Simulation summary

At the r2SCAN+rVV10 level, SrTeO4 (Pbcn) shows a formation energy from the elements of -2.02 eV/atom.

According to r2SCAN+rVV10, orthorhombic BaTe2O6 (#63) has a formation energy from the elements of -1.75 eV/atom.